First-principles data

cubic V₃CrRu₄ (Im3̄m)
functional: PBEsol
remark: doubtful: the cell and its end members may not have kept one structure
energy of mixing from VRu and CrRu in the Pm-3m structure: -24.29 meV/atom